Computed values

crystal & space group & case & method & remark & result \\
\hline
TeO$_3$ & - & substitutional chlorine impurity at the oxygen site (Cl$_\text{O}$) in a sheet, site fraction 1/24 & HSEsol & doubtful & E$_{vac}$ − E$_F$ 6.26 eV \\
ScNi$_4$Au & F-43m & - & DFT (PBEsol) & - & DOS within ~0.4 eV of E$_F$ 1.109 states/eV per atom \\
Pb4Cd2TeSSe4 & C2 & - & DFT (r2SCAN) & - & electron effective mass m* 0.18 m0 \\
InBP2 & R3m & - & DFT (PBEsol) & - & DOS within ~0.2 eV of E$_F$ 0.124 states/eV per atom; polycrystalline shear modulus in the Voigt-Reuss-Hill approximation 39.60 GPa; Young's modulus E in the Hill approximation 102.9 GPa; c$_{11}$ 122.1 GPa; c$_{12}$ 49.72 GPa; c$_{13}$ 54.60 GPa \\
W$_4$Sn$_2$TeS$_7$Se$_4$ & P1 & - & MACE-MPA-0 (machine-learned potential) & doubtful: it includes the strain energy of another functional's geometry & formation energy per atom -0.37 eV/atom \\
Fe$_5$Co$_2$Rh & I4/mmm & - & DFT (r2SCAN) & - & incompressibility 205 GPa \\
Ca$_4$Pt$_3$Ag & R-3m & (10-10) surface, 5.7 Å thick film & hybrid DFT (HSE06) & - & DOS within ~0.2 eV of E$_F$ 0.299 states/eV per atom \\
Sr$_4$SiGeO$_8$ & F222 & - & DFT (r2SCAN) & - & calculated band gap 4.25 eV \\
ZrTiPd & P4/mmm & (110) surface, 9.0 Å thick film & r²SCAN+D3(BJ)-ATM & - & γ$_{surf}$ 2.10 J/m² \\
Rb$_2$KMnF$_6$ & I4/m & - & hybrid DFT (HSE06) & - & a-axis lattice constant 6.145 Å; cell parameter along the c axis 9.382 Å \\
Y$_2$RuCo & Fm-3m & (110) surface, 9.4 Å thick film & DFT (r2SCAN) & - & magnetic moment 0.40 μB per atom \\
ZrSnO4 & I-4m2 & (100) surface, 7.9 Å film & DFT (r2SCAN) & - & electron affinity χ 3.86 eV \\